Calculations on a W atom (bonded to 6 F) of intact adsorbed WF6 on pristine tungsten (110) substrate (at a coverage of 0.88/nm²) with r2SCAN on r2SCAN+rVV10 geometries (remark: at best metastable, as a reacted form is lower) yield a Bader charge of W (ground state) of 2.58 e, a Bader charge of W (with the core hole, counting its charge) of 2.21 e and an adsorbate's gain of Bader electrons with the core hole (which overstates the charge transfer) of 1.22.